Simulation summary

wurtzite indium mononitride, Mg incorporated on the In sublattice, in the q = -1 charge state by DFT-PBEsol (remark: the host's gap nearly or wholly closes in this functional) -> Mg–N stretching force constant for the 4 nearest N neighbors 4.1 eV/Å²
gaseous ZrBr4 by PBE0-D3(BJ) -> molecular dipole 0.00 D, E_HOMO -8.85 eV, calculated energy gap between the HOMO and LUMO 6.05 eV, zero-point energy (ZPE) 9.1 kJ/mol, entropy S°(T) at T = 298 K 397 J/(mol K)
Al3 Li1 [No. 221], O at an interstitial site by RPBE + defect scattering theory (remark: not checked against measurements) -> dρ_0/dc (c → 0) 7.02 μΩ cm per at.%
wurtzite Zn₀.₆₇Mg₀.₃₃O with zirconium substituted on 4.17% of cation sites and a compensating cation-vacancy concentration of 4.17% of cation sites, 0 GPa, Zn₂₈Mg₁₆Zr₂O₄₈ quasirandom supercell, single configuration by r2SCAN+rVV10 -> average Bader charge per Zn atom 1.28 e, average Bader charge per Mg atom 1.74 e, average Bader charge per Zr atom 2.57 e, average Bader charge per O atom -1.43 e
hydroxylated monoclinic ZrO₂(1̄11) with 4.5 bridging OH/nm², reaction O-Hf(NMe2)3* + H2O → O-Hf(NMe2)2(OH)* + HNMe2 (co-reactant's ligand exchange; following O-H* + Hf(NMe2)4 → O-Hf(NMe2)3* + HNMe2; the grafted Hf is bonded to two O of the surface), cell cross-section 1.33 nm² parallel to the surface by transition-state theory on ωB97M-V//r2SCAN+rVV10 (remark: r2SCAN+rVV10 missed its lab check on barriers; the barrier may be largely the molecule's release from another site) -> log₁₀ of the rate of crossing the barrier from the gas, per free site, in s⁻¹, at p = 1 Torr and T = 300 °C 0.7, log₁₀ of the rate of crossing the barrier from the gas, per free site, in s⁻¹, at p = 1 Torr and T = 400 °C 0.9, log10 k_ads→TS (k in s⁻¹) at 100 °C -4.8, log10 k_ads→TS (k in s⁻¹) at 200 °C -1.1, log10 k_ads→TS (k in s⁻¹) at 300 °C 1.4, log10 k_ads→TS (k in s⁻¹) at 400 °C 3.1
amorphous multicomponent oxide with In, Ga and Zn cations in a mole ratio of 1:1:4, O atom (bonded to 3 In and 2 Zn; to 3 In and 1 Zn without the defect; 3.17 Å from the defect) at an O vacancy holding one H (charge -1; as H on metal; the missing O was bonded to 1 In and 2 Zn; nearest metals Zn at 1.9 Å, Zn at 1.9 Å, In at 2.5 Å, Zn at 3.0 Å and Ga at 3.1 Å) by DFT-r2SCAN (remark: not checked against measurements; a learned potential made the glass; metals trap two of the electrons, and in HSE06 such forms are almost never as stable as charge +1; includes a lasting rearrangement of the glass; without the cell's charged background, about 0.2 eV higher per unit of positive charge; with the core hole its sign may differ) -> initial-state O 1s core-level shift (CLS) from the mean O binding energy in the defect-free film -0.13 eV, initial-state ΔBE(O 1s) vs. the same atom without the defect -0.19 eV
gaseous GeCl2Br, name: bromodichlorogermyl radical by ωB97X-D3(BJ) -> distance from central Ge to ligand Cl 2.141 angstrom, Ge–Br distance 2.291 angstrom, bromine–germanium–chlorine angle 109 deg, ∠Cl–Ge–Cl 108 deg
hafnium zirconate [No. 7], vacant Zr site next to F incorporated on the O sublattice, polar orthorhombic phase, alternating Hf/Zr (001) layers, charge state -1, O site coordinated by 2 Hf (2.04–2.13 Å) and 1 Zr (2.17 Å) by DFT-r2SCAN (remark: such values missed their lab check) -> initial-state O 1s core-level binding energy shift relative to the pristine crystal for an atom 4.3 Å from the defect center -0.10 eV
bare Cu(111) slab, Cl atom (bonded to Mo, and to Cu of the surface; one of 2 alike) of intact adsorbed MoCl5, surface coverage 1.14 nm⁻² by r2SCAN ΔSCF on r2SCAN+rVV10 geometries (remark: not checked against measurements; may include a change of magnetic state) -> Cl 2p3/2 core-electron binding energy shift (ΔCEBE) relative to Cl bound to H in an isolated HCl molecule once the adsorbate-free substrate's work function is added -4.25 eV, screening term in ΔEB(Cl 2p3/2) relative to H-bound Cl in HCl(g), with the adsorbate-free work function φ added to the Fermi-referenced EB -4.23 eV
splitting of a free CF₂Br₂ molecule into neutral CF₂Br and Br fragments by CCSD(T)//ωB97X-D3(BJ) (remark: not checked against measurements) -> ΔE_diss(0 K) 2.72 eV
Mo(110) (clean surface), dicarbonyl(methylcyclopentadienyl)(nitrosyl)molybdenum adsorbed on a full inhibitor layer of (dimethylamino)trimethylsilane (bound by SiMe3(NMe2) → SiC5H14N* + ½ H2; 2.0 per nm²), less one molecule per cell,, cell footprint 1.54 nm² by optB88-vdW//r2SCAN+rVV10 (remark: not checked against measurements; the adsorbed molecule has taken so much charge that it has all but reacted) -> adsorption energy of the intact molecule, negative when bound -6.19 eV
the gas-phase reaction [MnCl2]2 → 2 MnCl2 by a collision-limit estimate on ωB97M(2)//PBE0-D3(BJ) (remark: not checked against measurements; a ground state's spin is unsure) -> log10 of an upper bound on the high-pressure rate constant in s⁻¹ at 200 °C 1.7, log10 of an upper bound on the high-pressure rate constant in s⁻¹ at 300 °C 4.6, log10 of an upper bound on the high-pressure rate constant in s⁻¹ at 400 °C 6.6